| formula | space group | method | theoretical band gap [eV] |
|---|---|---|---|
| FeNa₂AtO₆ | P2₁/c | HSE | 1.3 |
| Ta₃PoI₇ | P3m1 | HSE | 1.1 |